First-principles data

According to PET-OMat-S (machine-learned potential), Ga4AlP3Sb2 (Cm, monoclinic) has a volume of 24.1 Å³ per atom.
At the HSEsol level, the (010) face of MgHgZnTe3 (Cm, monoclinic) (film thickness 4.5 Å) shows a theoretical band gap of 2.80 eV.
According to PBEsol+DMFT, Ta4Ru (I4/m) has a largest lasting moment of a d shell in the paramagnet of 0.000 μB, a largest instantaneous moment of a d shell of 1.510 μB and a mass enhancement of the quasiparticles of 1.015.
At the r²SCAN level, the (11-20) face of HfTiNi2 (R-3m, rhombohedral) (film thickness 8.3 Å) shows a mean distance to the nearest neighbour of 2.453 Å, a distance between the film's outermost nuclei of 6.245 Å and a shortest distance between two atoms of 2.363 Å.
According to LDA, a neutral Se monovacancy (site 4 of 4) in Ge8S3Se4Te (Pm, monoclinic) (32-atom supercell) has a theoretical widest gap near the Fermi level of 0.347 eV and a theoretical gap between filled and empty levels of 0.347 eV.
At the LDA level, Ag replacing Ca in RbCaH3 (Pm-3m, cubic) (1-in-8 replacement) shows a net spin moment of the cell of 1 μB and a largest spin moment on one atom of 0.224 μB.
At the GGA-PBEsol level, Fe replacing Sn in Sr2SnO4 (P42/ncm, tetragonal) (1-in-4 replacement) shows a substitution energy of 1.67 eV.
At the r²SCAN level, the (001) face of RuInO4 (P2/c, monoclinic) (film thickness 10.4 Å) (remark: not the ground state) shows a surface energy of 1.46 J/m².
According to MACE-MPA-0 (machine-learned potential), a neutral In monovacancy (site 2 of 5) in In5Ga2P3As4 (Cm, monoclinic) (42-atom simulation cell, with respect to the elemental phases) has a defect formation energy of 2.35 eV.
According to HSEsol+SOC, the (110) face of WRu2Si (P4/mmm, tetragonal) (film thickness 8.1 Å) has a density of states within about 0.2 eV of the Fermi level of 0.435 states/eV per atom.
According to r²SCAN, a neutral Cu-on-W antisite (next to 4 Ag and 8 Al) in W2Ag2CuAl3 (P4mm, tetragonal) (32-atom supercell) has a mean outward shift of the defect site's first shell of neighbours of -0.011 Å and a largest shift of a host atom of 0.070 Å.
According to HSE, In replacing Hf in Co2HfSi2 (I4/mmm, tetragonal) (20% In doping) has a density of states within about 0.4 eV of the Fermi level of 0.279 states/eV per atom.
At the HSE level, the (11-20) face of In5N2As2Sb (R3m, rhombohedral) (film thickness 4.0 Å) shows a theoretical band gap of 2.05 eV.
At the GGA-PBEsol level, a neutral Se-on-S antisite (site 1 of 3) in Ge7S3Se4 (Cm) (42-atom cell) shows a mean outward shift of the defect site's first shell of neighbours of 0.057 Å and a largest shift of a host atom of 0.094 Å.
According to MACE-MPA-0 (machine-learned potential), In4Ta3NbO16 (C2) has a shear modulus (Hill average) of 63.07 GPa, a Young's modulus (Hill average) of 166.6 GPa, a highest zone-centre vibration of the computed cell of 797.4 cm⁻¹, an energy of mixing from InTaO4 and InNbO4 in the C2 structure of -0.338 meV/atom, a Poisson's ratio (Hill average) of 0.321 and a longitudinal speed of sound in a polycrystal of 5.663 km/s.
According to GGA-PBEsol, Fe2Pt3Al (Cmmm, orthorhombic) has a lattice constant a of 3.883 Å, a lattice constant b of 11.67 Å and a lattice constant c of 7.246 Å.
At the LDA level, BaHfSe3 (Cmcm, orthorhombic) (remark: doubtful: it includes the strain energy of another functional's geometry) shows an energy of formation of -1.57 eV per atom.
At the r2SCAN+SOC level, P substituting for S in PdAsS (P213) (1 in 8) (remark: doubtful: it includes the strain energy of another functional's geometry) shows a substitution energy of 0.31 eV.
At the HSE level, LiLa2AuO2Se2 (P-4m2) shows a volume of 19.3 Å³ per atom.
According to EV93, the (100) face of Hf2TaMoSi2 (Pmn21, orthorhombic) (film thickness 3.5 Å) has a density of states within about 0.2 eV of the Fermi level of 0.892 states/eV per atom.
According to GGA-PBEsol, a neutral Ba monovacancy (16-fold site) in Ba5Al6 (P-6m2, hexagonal) (33-atom supercell) has a density of states within about 0.4 eV of the Fermi level of 0.738 states/eV per atom.
At the HSE level, Lu6AsS4 (Cmcm, orthorhombic) shows an energy of formation of -1.74 eV per atom.
According to HSE, Ti2NbGe2 (P4/mbm, tetragonal) (remark: doubtful: it includes the strain energy of another functional's geometry) has an energy of formation of -0.72 eV per atom.
According to MACE-MPA-0 (machine-learned potential), a neutral O monovacancy (site 3 of 3) in MgY2ZrO6 (P21/c, monoclinic) (40-atom simulation cell, with respect to the elemental phases) has a defect formation energy of 6.16 eV.
At the GGA-PBEsol level, CaFe2BiO6 (R3, rhombohedral) (remark: doubtful) shows an elastic constant C44 of 68.05 GPa and a Poisson's ratio (Hill average) of 0.303.
At the AM05 level, ZrNbIr10 (C2/m, monoclinic) shows a density of states within about 0.4 eV of the Fermi level of 0.779 states/eV per atom.
At the WC level, a neutral Zr-on-Rh antisite in ZrRhAs (F-43m, cubic) (24-atom supercell) shows a net spin moment of the cell of 3.074 μB and a largest spin moment on one atom of 0.556 μB.
At the GGA-PBEsol level, BaBiSb (C2/c, monoclinic) shows a density of 7.757 g/cm³, a mean distance to the nearest neighbour of 3.452 Å, a mean distance from Bi to its 6 nearest neighbours of 3.294 Å and a mean distance from Sb to its 6 nearest neighbours of 3.275 Å.
According to MACE-MPA-0 (machine-learned potential), Ti4TaCo3 (P4/mmm, tetragonal) has a volume of 14.3 Å³ per atom.
At the HSE level, Cs2ZnSnTeSe3 (Cm, monoclinic) shows a mean distance from Te to its 2 nearest neighbours of 2.739 Å and a mean distance from Se to its 2 nearest neighbours of 2.554 Å.
At the HSE level, the (001) face of Hf4NbN4 (I4/m, tetragonal) (film thickness 4.5 Å) shows a work function of 2.75 eV.
According to GGA-PBEsol, the (110) surface of VAu8 (I4/mmm) (6.2 Å film) (remark: not the ground state) has a net moment of 0.28 μB per atom.